Within r²SCAN, the (0001) facet of trigonal CaCs2Hf11N16 in P-3m1 is found to have a surface formation energy of 0.2 J m⁻².
The (001) facet of face-centered tetragonal indium was studied in GGA-PBE, where its surface formation energy equals 0.3 J m⁻². Measurements on In (I4/mmm) find a mean surface energy of 0.63 J/m² (generally measured just below melting point).
Within r²SCAN, the (10-10) facet of hP16-tungsten triboride in P63/mmc is found to have a surface formation energy of 3.6 J m⁻².
Within GGA-PBE, the (110) facet of orthorhombic Ge4La3Li4 in Immm is found to have a surface formation energy of 0.9 J m⁻².
Within r2SCAN+rVV10, the (0001) facet of rhombohedral Ag2BiO6Ta in R-3 (remark: may be polar) is found to have a surface formation energy of 1.0 J m⁻².
Within GGA-PBE, the (100) facet of cubic Ga3Lu in Pm-3m is found to have a surface formation energy of 1.0 J m⁻².
The (111) facet of orthorhombic AcB2Ir2 in Fddd was studied in GGA-PBE, where its surface formation energy equals 1.2 J m⁻².
The (001) facet of tetragonal B2C2Ce in P4/mbm was studied in r2SCAN+rVV10, where its surface formation energy equals 2.0 J m⁻².
The (110) facet of orthorhombic PPd8 in Cmmm was studied in r²SCAN, where its surface formation energy equals 1.6 J m⁻².
The (101) surface of AcPt2Ge2 in I4/mmm was studied in r²SCAN, where its surface formation energy equals 1.2 J m⁻².
The (010) facet of orthorhombic Ac2CuSi2 in Cmcm was studied in r²SCAN, where its surface formation energy equals 0.5 J m⁻².
The (01-13) surface of YMgGeI in P3m1 was studied in r²SCAN, where its surface formation energy equals 0.4 J m⁻².
Within r²SCAN, the (114) facet of tetragonal Pt3Sn in I4/mmm is found to have a surface formation energy of 1.2 J m⁻².
Within r²SCAN, the (100) facet of orthorhombic BaNiP in Cmce (no spin) is found to have a surface formation energy of 0.6 J m⁻².
Within r2SCAN+rVV10, the (10-10) facet of wurtzite lanthanum nitride is found to have a surface formation energy of 1.0 J m⁻².
Within r²SCAN, the (11-20) facet of hexagonal B6Ba2Rh9 in P6/mmm is found to have a surface formation energy of 1.6 J m⁻².
The (011) facet of orthorhombic Ir3La2Sn3Y in Amm2 was studied in GGA-PBE, where its surface formation energy equals 1.1 J m⁻².
Within GGA-PBE, the (110) facet of CsCl-type HfRu is found to have a surface formation energy of 2.3 J m⁻².
Within r²SCAN, the (2-11) facet of triclinic Ge4Mg3O12Pd in P1 is found to have a surface formation energy of 1.1 J m⁻².
Within GGA-PBE, the (001) facet of tetragonal BaIn5Y4 in P4/mmm is found to have a surface formation energy of 0.6 J m⁻².
The (321) facet of cubic Ga4Mo in Im-3m was studied in r²SCAN, where its surface formation energy equals 1.5 J m⁻².
The (110) surface of Zr2MoTc in Fm-3m was studied in r2SCAN+rVV10, where its surface formation energy equals 2.4 J m⁻².
The (001) facet of orthorhombic Au2Ba3Cu2 in Imm2 was studied in GGA-PBE, where its surface formation energy equals 0.2 J m⁻².
The (010) facet of orthorhombic AcB2Rh2 in Fddd was studied in r²SCAN, where its surface formation energy equals 1.3 J m⁻².
The (11-21) facet of hexagonal Ba3NP in P63/mmc was studied in r2SCAN+rVV10 (remark: may be polar), where its surface formation energy equals 0.7 J m⁻².
The (001) surface of Hf2Ag in I4/mmm was studied in r2SCAN+rVV10, where its surface formation energy equals 1.7 J m⁻².
Within r2SCAN+rVV10, the (110) facet of tetragonal Br2Cs2I2Yb in I4/mmm (remark: may be polar) is found to have a surface formation energy of 0.5 J m⁻².
The (10-17) facet of rhombohedral LuN5Sc4 in R-3m was studied in r²SCAN (remark: may be polar), where its surface formation energy equals 2.1 J m⁻².
The (121) facet of orthorhombic yttrium orthoaluminate (YAlO3) in Imma was studied in r²SCAN, where its surface formation energy equals 1.5 J m⁻².
Within GGA-PBE, the (0001) facet of hexagonal LiOs in P-6m2 is found to have a surface formation energy of 1.1 J m⁻².
The (10-10) facet of hexagonal LiPd in P-6m2 was studied in GGA-PBE, where its surface formation energy equals 1.1 J m⁻².
Within r2SCAN+rVV10, the (112) facet of tetragonal Ba5Ge3H in I4/mcm is found to have a surface formation energy of 0.6 J m⁻².